Compound	Symmetry	System	Theory	Surface energy [J/m²]
GaI2 (gallium diiodide)	C2	(100) slab, film thickness 12.4 Å	r2SCAN meta-GGA	0.06